DFT results

Compound; Symmetry; Functional; Result
disodium hydrogen phosphate; P2_1/c; r²SCAN; r2SCAN gap without the coupling 5.64 eV
C12H14CoLiN10O2; C2/c; r2SCAN+rVV10; distance to the next valence band 0.00 eV
lanthanum scandium selenide (LaScSe2); R-3m; r²SCAN; states at the Fermi level 0.56 per eV per atom
BaSF; C2/m; r²SCAN; "gap slope with pressure -2.7 meV/GPa; calculated gap slope with log volume 0.13 eV; calculated least direct gap slope with log volume -0.31 eV; hydrostatic bulk modulus 47.1 GPa"
CaCoRhAs2; I-4m2; r²SCAN; "mean Bader basin volume (Ca) 13.5 Å³; mean Bader basin volume (Co) 13.3 Å³; mean Bader basin volume (Rh) 18.8 Å³; mean Bader basin volume (As) 20.7 Å³"
barium yttrium palladium oxide (BaY2PdO5); P4/mbm; r²SCAN; "bulk over shear modulus 2.11; longitudinal sound speed 5.98 km/s; transverse sound speed 3.22 km/s; mean sound speed 3.60 km/s; Debye temperature 446 K; minimum lattice thermal conductivity 1.2 W/(m K)"
CaAgZnGa2 intermetallic; I-4m2; r²SCAN; "width of hyperbolic range 0.00 eV; mean interband ε2 from 800 to 2500 nm 18"
La2TiIr3Ge4; P-4m2; r²SCAN; "quadrupole coupling size (Ti) 10.8 MHz; highest NQR line (Ti) 2.32 MHz"
Y2MgAu4Al3; P-4m2; r²SCAN; "reflectance (450 nm) 42 %; reflectance (550 nm) 59 %; reflectance (633 nm) 64 %; reflectance (650 nm) 66 %"
C6H15NO8; P2_1; r2SCAN+rVV10; "mean Bader basin volume (C) 6.2 Å³; mean Bader basin volume (H) 3.5 Å³; mean Bader basin volume (O) 16.4 Å³; mean Bader basin volume (N) 12.8 Å³"
AlIn2Ir2NiZr3; Amm2; r²SCAN; mean interband ε2 from 800 to 2500 nm 28
Fr2Tl2Pb; C2/c; r²SCAN; "mean Bader charge (Fr) 0.65 e; mean Bader charge (Tl) -0.34 e; mean Bader charge (Pb) -0.63 e"
hafnium bismuth antimonide (Hf2BiSb); P4mm; r²SCAN; states at the Fermi level 0.58 per eV per atom
potassium sodium iridium oxide (K2Na2IrO4); P2_1/c; r²SCAN; volume 16 Å³/atom
zirconium tantalum carbide (ZrTaC); P3m1; r²SCAN; "states at the Fermi level per eV per atom of its element (Zr 4d) 0.75; states at the Fermi level per eV per atom of its element (Ta 5d) 0.62; states at the Fermi level per eV per atom of its element (C 2p) 0.096"
cesium potassium gallium iodide (CsKGa2I8); R-3; r2SCAN+rVV10; "electrons per atom (filled shells, Cs 5p) 6.0; band centre from the valence band top (filled shells, Cs 5p) -7.20 eV; electrons per atom (filled shells, K 3p) 6.0; band centre from the valence band top (filled shells, K 3p) -12.80 eV; electrons per atom (filled shells, Ga 4s) 1.1; band centre from the valence band top (filled shells, Ga 4s) -6.62 eV"
Ti3O3N2; Cm; HSE; "calculated least direct gap 3.06 eV; calculated band gap with spin-orbit coupling 2.98 eV"
strontium copper platinum oxide (Sr2CuPtO6); R-3; r²SCAN; calculated whole band gap of the insulating spin 2.29 eV
SbPO4; Pnma; r2SCAN + SOC; r2SCAN gap with the coupling 4.27 eV
Ca2RuGa intermetallic; R3m; r2SCAN+rVV10; "resistivity times mean free path along worst axis 25.3 ×10⁻¹⁶ Ω m²; spin polarisation of current -6 %"
scandium magnesium carbide (Sc8MgC4); C2/m; r²SCAN; net magnetic moment 0.1 μB/atom
sodium indium germanide (NaInGe); F-43m; r²SCAN; "interband ε2 (0.5 eV) 6.3; interband ε2 (0.75 eV) 8.5; interband ε2 (1 eV) 19; interband ε2 (1.25 eV) 26; interband ε2 (1.5 eV) 20; interband ε2 (2 eV) 13"
SrGdCuSe3; Pnma; r2SCAN+rVV10; "electron mass (along b) 0.34 m_e; electron mass (along c) 1.1 m_e; electron mass (along a) 1.3 m_e"
K2HfAs2O8; P-3; r²SCAN; "electrons per atom (filled shells, As 4p) 1.2; band centre from the valence band top (filled shells, As 4p) -4.19 eV; electrons per atom (filled shells, O 2p) 5.0; band centre from the valence band top (filled shells, O 2p) -1.80 eV"